Simulation summary

crystal; case; theory; remark; nuclear quadrupole coupling constant C_Q of ²H [MHz]; EFG asymmetry parameter η
InGaZnO4 (amorphous, low density, 4.75 g/cm³); "H atom (of a hydroxyl; nearest O at 0.968 and 2.65 Å; its O has Zn at 1.99 Å (which has 4 O), In at 2.12 Å (4 O), In at 2.54 Å (5 O)) at an O vacancy holding two H (charge +2; as one H on metal and a hydroxyl; the missing O was bonded to 1 In and 3 Zn; nearest metals Zn at 1.9 Å, In at 1.9 Å, Zn at 2.0 Å, Zn at 3.1 Å and Zn at 3.2 Å)"; HSE06 on r2SCAN geometries; "such values missed their lab check, which had only other elements; a learned potential made the glass"; 0.295; 0.06
amorphous In-Ga-Zn oxide (In:Ga:Zn = 2:2:1); "H atom (neighbours Zn at 1.65 Å (which has 3 O), In at 2.03 Å (5 O); nearest O at 2.57 and 2.77 Å) at interstitial H (charge -1; as H on metal; nearest metals Zn at 1.6 Å, In at 2.0 Å, In at 3.3 Å, Ga at 3.4 Å and In at 3.6 Å)"; LAK on r2SCAN geometries; "such values missed their lab check, which had only other elements; a learned potential made the glass; usually not the lowest form at this charge; includes a lasting rearrangement of the glass"; 0.068; 0.17
amorphous In-Ga-Zn oxide (In:Ga:Zn = 4:2:3); "H atom (of a hydroxyl; nearest O at 0.994 and 1.71 Å; its O has Zn at 2.09 Å (which has 5 O), In at 2.18 Å (6 O), In at 2.34 Å (6 O)) at interstitial H (charge +1; as a hydroxyl; nearest metals Zn at 2.3 Å, In at 2.6 Å, In at 2.6 Å, Zn at 2.6 Å and In at 3.0 Å)"; LAK on r2SCAN geometries; "such values missed their lab check, which had only other elements; a learned potential made the glass; the structure isn't a minimum in HSE06; includes a lasting rearrangement of the glass"; 0.206; 0.06
amorphous In-Ga oxide (In:Ga = 1:1); "H atom (neighbours Ga at 1.55 Å (which has 3 O), In at 1.92 Å (4 O); nearest O at 2.26 and 2.44 Å) at interstitial H (charge -1; as H on metal; nearest metals Ga at 1.5 Å, In at 1.9 Å, In at 3.1 Å, Ga at 3.2 Å and Ga at 3.2 Å)"; r²SCAN; "such values missed their lab check, which had only other elements; a learned potential made the glass; usually not the lowest form at this charge"; 0.105; 0.13
a-In–Ga–Zn–O with cation ratio In:Ga:Zn = 2:1:1; "H atom (of a hydroxyl; nearest O at 1.004 and 1.61 Å; its O has In at 2.13 Å (which has 6 O), In at 2.18 Å (6 O), In at 2.51 Å (5 O)) at interstitial H (charge -1; as a hydroxyl; nearest metals In at 2.8 Å, In at 2.8 Å, In at 2.9 Å, In at 3.0 Å and In at 3.1 Å)"; r²SCAN; "such values missed their lab check, which had only other elements; a learned potential made the glass; it may ionize in a larger cell; metals trap two of the electrons, and in HSE06 such forms are almost never as stable as charge +1; includes a lasting rearrangement of the glass"; 0.185; 0.04